Formula & Functional & Elastic constant C44 [GPa] & Poisson's ratio (Hill average) & Vickers hardness (empirical estimate) [GPa] & Longitudinal speed of sound in a polycrystal [km/s] & Transverse speed of sound in a polycrystal [km/s] & Elastic Debye temperature [K] & expt. \\
\hline
wurtzite aluminium arsenide & GFN1-xTB (tight binding) & 22.04 & 0.321 & 4.141 & 5.158 & 2.651 & 317.0 & AlAs (F-43m): Poisson's ratio = 0.27, longitudinal speed of sound = 5.7 km/s (approximate, derived from GaAs/AlAs superlattice line frequencies with elastic model, along growth axis, Raman folded acoustic phonons); AlAs (cubic, F-43m): Debye temperature = 417 K (300 K); AlAs (sphalerite, F-43m): microindentation hardness = 5 GPa (50 g load) \\